First-principles data

a-HfO2 with a surface OH coverage of 6.7 per nm², reaction O-H* + LaCp3 → O-La(C5H5)2* + CpH (LaCp3 = tris(cyclopentadienyl)lanthanum) at a full inhibitor layer of (dimethylamino)trimethylsilane (bound by SiMe3(NMe2) + H* → SiC3H9* + C2H7N; 2.5 per nm²), 1.19 nm² cell, gas at 10 Pa
functional: transition-state theory on ωB97M-V//r2SCAN+rVV10
remark: not checked against measurements; one patch of a glass that a learned potential made; with estimated vibrations
log10 of the net rate per site in s⁻¹, ignoring competing reactions (150 °C): -13.1
log10 of the net rate per site in s⁻¹, ignoring competing reactions (250 °C): -10.3
log10 of the net rate per site in s⁻¹, ignoring competing reactions (350 °C): -9.0

TiN (100), bare, reaction Co(CO)3(NO) → O* + C3CoNO3*, 1.16 nm² cell, gas at 10 Pa
functional: transition-state theory on optB88-vdW//r2SCAN+rVV10
remark: r2SCAN+rVV10 missed its lab check on sticking probabilities; its electronic state is in doubt; other bonds change too
log10 of the reverse rate constant in s⁻¹ (250 °C): 0.0
log10 of the reaction probability per collision (250 °C): 0.0

methylated amorphous SiO2 (a model of SiOCH), with 2.8 Si-CH3 and 1.4 OH per nm², reaction OH* + Si(OH)(OtBu)3 → C12H27O4Si* + H2O (Si(OH)(OtBu)3 = tris(tert-butoxy)(hydroxy)silane) at a full inhibitor layer of (dimethylamino)trimethylsilane (bound by SiMe3(NMe2) + H* → SiC3H9* + C2H7N; 0.7 per nm²), 1.45 nm² cell, gas at 10 Pa
functional: transition-state theory on r2SCAN+rVV10
remark: not checked against measurements; one patch of a glass that a learned potential made; the slab may have a lower form; with estimated vibrations
Arrhenius activation energy of the reaction from the adsorbed state (250 °C): 1.74 eV
log10 of the prefactor of the reaction from the adsorbed state in s⁻¹ (250 °C): 12.1
log10 of the rate constant of the reaction from the adsorbed state in s⁻¹ (250 °C): -4.6
log10 of the reverse rate constant in s⁻¹ (250 °C): 9.5
log10 of the reaction probability per collision (250 °C): -16.4

bare Ru(0001), reaction Ni(dmap)2 → C10H23N2NiO2* + H* (by C-H scission; Ni(dmap)2 = bis(1-dimethylamino-2-propoxo)nickel), 1.57 nm² cell, gas at 10 Pa
functional: transition-state theory on r2SCAN+rVV10
remark: this method missed its lab check on sticking probabilities; the adsorbed molecule has a nearly broken bond; with estimated vibrations
Arrhenius activation energy of the reaction from the adsorbed state (250 °C): 0.37 eV
log10 of the prefactor of the reaction from the adsorbed state in s⁻¹ (250 °C): 13.0
log10 of the rate constant of the reaction from the adsorbed state in s⁻¹ (250 °C): 9.4

O-precovered W(110) (θ = 0.5 ML, threefold hollows, 2×1 structure), MoO2Cl2 adsorbed, 1.13 nm² cell
functional: r2SCAN+rVV10
remark: a bond of the adsorbed molecule is much longer than in the gas
change in the cell's dipole moment on adsorption (positive if its positive end points outward): -0.43 e Å
change in work function on adsorption: 0.65 eV
zero-point correction to the adsorption energy: 0.02 eV
harmonic entropy of adsorption (250 °C, 1 bar): -206 J/(mol K)